Computed values

At the optB88-vdW//rev-vdW-DF2 level, the surface reaction CH3CH2OH_ads → CH2CH2OH_ads + H_ads on Ru(0001) with 2.9 × 10¹⁴ cm⁻² of preadsorbed PF3 (slab area 1.02 × 10⁻¹⁴ cm² per cell) (remark: the same calculation in rev-vdW-DF2 missed its lab check on clean surfaces' barriers; any barrier to entering the layer is left out) shows a transition-state energy relative to the gas-phase reactant of -0.39 eV.
According to r2SCAN+rVV10, the reaction Si-H + NH3 → Si-NH2 + H2 of one molecule with one Si-H bond in amorphous hydrogenated silicon with 10 at.% hydrogen content (simulated as H12Si108) (at a 1.5 Å bond chosen as representative, where the Si under attack has one H neighbor at 1.50 Å and three Si at 2.33, 2.35 and 2.48 Å, and the leaving H is bound to 1 Si) (remark: not checked against measurements; a learned potential made the glass; other bonds change too; some cells of the glass have a lower form; the molecule is no longer intact at the start) has an encounter complex energy relative to the infinitely separated molecule and glass of 0.62 eV.
At the r2SCAN+rVV10 level, the Ta monomer on monolayer WSe2 (remark: this method missed its lab check on barriers; the adatom is metastable, as it's lower once it enters or rearranges the surface; it may sink or react before it hops) shows a minimum activation energy for surface diffusion by hopping of 0.633 eV.
At the r2SCAN on HSE06 geometries level, a S_N-V_Al pair in wurtzite AlN (space group P63mc) (charge -1, spin 1/2, about C1 symmetry, nucleus: Al with 3 N at 1.86 to 1.88 Å and 1 S at 2.23 Å, 5.16 Å from the atom with the most spin) shows a ²⁷Al nuclear quadrupole coupling constant (NQCC) of 7.70 MHz and a Voronoi atomic spin population ρ of 0.010 electrons.
At the r2SCAN level, an O atom (bonded to 2 In and 2 Zn; 3.37 Å from the defect) at an O vacancy (charge 0; the missing O was bonded to 1 In and 2 Zn; nearest metals In at 1.3 Å, Zn at 1.7 Å, Zn at 2.7 Å, Zn at 2.8 Å and Zn at 3.2 Å) in amorphous InGaZnO_x (In/Ga/Zn molar ratio 5/1/6) (remark: not checked against measurements; a learned potential made the glass; includes a lasting rearrangement of the glass; with the core hole its sign may differ) shows an O 1s binding energy shift in the initial-state approximation, relative to the O mean in the pristine film of 0.29 eV and an initial-state O 1s core-level binding energy shift relative to the same atom in the defect-free structure of -0.04 eV.
At the HSE06 level, C_i in sapphire (Al2O3) (in the lowest-energy configuration along its migration path) (remark: depends on the cell's size; a rival form or path lies close; not checked against measurements) shows a lowest principal value of the force dipole tensor at defect charge q = +4, Fermi level at the top of the valence band (positive when it dilates the crystal) of 0.3 eV, an intermediate principal value of the elastic dipole tensor (positive = expansive) for charge state +4, Fermi level at the VBM of 0.3 eV and a P1 in the +4 charge state for EF = Ev (elastic dipole principal values ordered P1 ≥ P2 ≥ P3, positive for dilatation of the crystal) of 60.0 eV.
At the r2SCAN level, a Hf_Si-Zr_Si pair in α-quartz SiO2 (space group P3221) (most favourable atomic arrangement for each defect charge) (remark: the supercell may bias an open shell's anisotropy; depends on the cell's size; not checked against measurements) shows a strain derivative of the defect formation energy, dE_f/dε, for biaxial tension in the (001) plane, q = +1, EF at the VBM of -100 meV/%, a strain sensitivity of the defect formation energy under [100] uniaxial tensile stress, signed minimum over orientations (q = +1, Fermi level at VBM) of -77 meV/% and a maximum strain derivative of the defect formation energy over orientations, uniaxial tension along [100], charge state +1, Fermi level at the VBM of -2 meV/%.
According to r2SCAN, an O atom (bonded to 1 Ga and 2 Zn; 3.02 Å from the defect) at an O vacancy holding one H (charge +1; as H on metal; the missing O was bonded to 2 Ga and 1 Zn; nearest metals Ga at 1.8 Å, Zn at 2.0 Å, Ga at 2.8 Å, Ga at 3.5 Å and Ga at 3.6 Å) in amorphous Ga-Zn oxide (Ga:Zn = 1:1) (remark: not checked against measurements; a learned potential made the glass; without the cell's charged background, about 0.2 eV higher per unit of positive charge; with the core hole its sign may differ) has an O 1s binding energy shift in the initial-state approximation, relative to the O mean in the pristine film of -0.18 eV and an initial-state O 1s core-level binding energy shift relative to the same atom in the defect-free structure of 0.11 eV.
According to r2SCAN with half a core hole, an O atom (of a hydroxyl; neighbours In at 2.15 Å (which has 5 O), In at 2.19 Å (6 O); H at 0.972 Å; 0.97 Å from the defect) at interstitial H (charge +1; as a hydroxyl; nearest metals Zn at 2.6 Å, In at 2.6 Å, In at 2.7 Å, Ga at 3.4 Å and Ga at 3.4 Å) in a-InGaZnO4 (cooling rate 270 K/ps) (1 eV smearing, energy calibration from the experimental ZnO peak position) (remark: not checked against measurements; a learned potential made the glass) has a maximum cross-section σ_max of the 1st of 2 O K-edge absorption peaks of 1.28 Mb and a maximum cross-section σ_max of O K-edge absorption peak 2 of 2 of 0.43 Mb.
According to HSE06, interstitial fluorine near the interface between amorphous HfO2 and the underlying amorphous InGa3Zn2O8 (d = 5.4 Å from interface 1 into a-InGa3Zn2O8, bonding: 1 Ga (q = +1), 2 Zn (q = -1)) (remark: one site in one model; includes a wider rearrangement of the stack; involves a charge at which the stack's own anions bond to each other; the defect moves or rebonds away from this site; this method missed its lab check) has a (+1/-1) charge transition level above the VBM of amorphous InGa3Zn2O8 of 1.70 eV, a trap level (+1/-1) below EC of a-InGa3Zn2O8 of 1.16 eV, a (+1/-1) charge transition level above the VBM of amorphous HfO2 of 1.30 eV and a trap level (+1/-1) below EC of a-HfO2 of 4.25 eV.
At the r2SCAN+rVV10 level, the reaction Zn-O + HCl → Zn-Cl + H-O of one molecule with one Zn-O bond in amorphous-phase Zn2SiO4 (at one 2.04 Å bond chosen for a low-lying TS, where the attacked Zn has 5 O neighbors and the leaving O has 1 Si and 2 Zn, at 104° and 125° to the bond) (remark: a learned potential made the glass; other bonds change too; the molecule falls apart with no barrier; includes a settling of the glass itself) shows a ZPVE contribution to the reaction energy ΔEr (w.r.t. the gas-phase reactant and guest-free glass) of 0.15 eV.
At the DD-PBE0 on HSE06 geometries level, Ni_Ge in rutile GeO2 (charge -2, spin 1, about D2h symmetry, nucleus: O with 2 Ge at 1.81 Å and 1 Ni at 1.99 Å, 1.99 Å from the atom with the most spin, mean of 4 alike) (remark: the sign means little, as η is near 1) shows an oxygen-17 quadrupole coupling constant (QCC) of -7.21 MHz.
At the r2SCAN level, a Zn_Cu-Zn_Cu pair in cuprite (Cu2O) (most favourable atomic arrangement for each defect charge) (remark: not checked against measurements) shows a lowest eigenvalue of the elastic dipole tensor in charge state 0 (positive for lattice expansion) of 0.9 eV, a median of the three elastic dipole tensor eigenvalues for the defect with charge 0 (positive when the crystal tends to expand) of 1.3 eV and a maximum eigenvalue of the elastic dipole tensor Pij for q = 0 (positive = expansive) of 4.2 eV.
At the HSE06 ΔSCF on r2SCAN geometries level, S_Zn in cubic ZnS (charge 0, atom: S with 3 Zn at 2.25 Å, 3.2 Å from the defect) (remark: such values missed their lab check, which had only other elements) shows a S 2p BE shift vs. pristine crystal of -0.99 eV.
According to HSE06-D3(BJ)//r2SCAN+rVV10, the reaction TiCl4 → TiCl3* + Cl* (dissociative adsorption) on clean m-ZrO2(-111) (simulation box cross-sectional area: 1.33 nm2) has a calculated thin-slab band gap including surface states before the reaction of 5.25 eV, a highest occupied level of the slab relative to the vacuum level before the reaction of -7.57 eV, a vacuum-referenced LUMO level of the slab prior to the reaction of -2.32 eV, a calculated thin-slab band gap including surface states at the transition state of 3.61 eV and a calculated band gap of the thin slab with adsorbed products (surface states included) of 3.85 eV.
At the r2SCAN+rVV10 level, EtSH adsorbed on GaAs(100)-(2×2), ending in As dimers with one H each (coverage 0.78 per nm², intact) shows a surface deformation energy of 0.00 eV, an adsorbate strain energy (distortion/interaction analysis) of 0.00 eV, an interaction term of the adsorption energy, with adsorbate and surface in their deformed geometries of -0.44 eV and a non-local dispersion part of the adsorption energy of -0.24 eV.
According to DD-PBE0 on HSE06 geometries, Au on Si's site next to interstitial Fe in diamond cubic Si (space group Fd-3m) (charge -1, spin 2, about Cs symmetry, nucleus: Si with 4 Si at 2.33 to 2.43 Å and 1 Fe at 2.41 Å, 2.41 Å from the atom with the most spin, mean of 2 alike) (remark: the ground state is unsure; the isotropic part lacks core polarization) has a ²⁹Si isotropic hf coupling (Axx + Ayy + Azz)/3 of 3.07 MHz and an anisotropic ²⁹Si hyperfine constant b (A∥ = a + 2b) of 1.45 MHz.
At the PBEsol level, Si impurity at the coincidence interface of (111)-oriented Ir and (0001)-oriented Ti (1 solute per 1.02 nm², 16:13 surface unit cell match, twist angle 13.9°, Ti strain 2.7% and 2.7%) (remark: the same calculation in r2SCAN missed its lab check; an idealized interface, with no sites tried inside the Ti; the interface's composition is only metastable; a lower structure may exist; the conductor would break within itself first) shows a solute-induced change in the work of separation per solute atom in the Rice-Wang model, solute on the Ir side after fracture (negative = embrittling) of -0.64 eV.
According to r2SCAN+rVV10, initially bare Pd(100), after adsorbing 3.3 Cl per nm² (1.21 nm² cell) (remark: from a provisional projection; its electronic state is in doubt; r2SCAN+rVV10's magnetism here may be an artefact) has a mean Cl-Pd ICOHP for added chlorine bonded to 4 Pd of -1.31 eV and an ICOBI_avg (Cl–Pd) for added Cl with 4 Cl–Pd bonds of 0.19.
At the r2SCAN on r2SCAN+rVV10 geometries level, one H2 molecule in amorphous-phase MgAl2O4 (remark: not checked against measurements; a learned potential made the glass) shows an insertion energy at the most favorable site (from the gas phase, negative when bound, median across 5 cells) of 0.24 eV.
According to r2SCAN, an O atom (bonded to 3 In at 2.06 to 2.14 Å) in amorphous In-Ga mixed oxide with a molar In-to-Ga ratio of 3:1 (sample 8, generated by quenching, no defect introduced) (remark: such values missed their lab check; a learned potential made the glass) has a ¹⁷O quadrupole coupling C_Q (eQV_zz/h) of 4.75 MHz and a quadrupolar asymmetry of 0.26.
At the HSE06 level, a P_Si-O_i pair in beta-Si3N4 (total magnetic moment 1 μB for q = -2 and 0 μB for q = -3, metastable configuration at q = -2) (remark: it has rearranged away from the named sites; one charge is never the lowest (negative U); from an extrapolated curve; such barriers missed their lab check, and real ones can be far lower) shows a classical thermal barrier for hole capture from the 1D configuration-coordinate model, starting charge state -3 of 1.27 eV.
At the ωB97M-V//ωB97X-D3(BJ) level, the gas-phase dissociation NiH(dmamp)⁺ → NiH⁺ + dmamp (dmamp: 1-dimethylamino-2-methyl-2-propoxo) (remark: not checked against measurements) shows a reaction energy for dissociation at 0 K of 4.26 eV.
According to r2SCAN, the (100) surface of SrO (space group Fm-3m) (15.5 Å slab, relaxed in the 1×1 cell, cut between atomic planes 2.58 Å apart, with Sr and O outermost on both sides, for the outermost Sr atom) has an atomic displacement along the outward surface normal from the bulk-truncated position of -0.03 Å, a lateral displacement relative to the bulk-terminated position of 0.00 Å, a Bader effective charge Q of 1.54 e and a d_min(Sr-O) of 2.523 Å.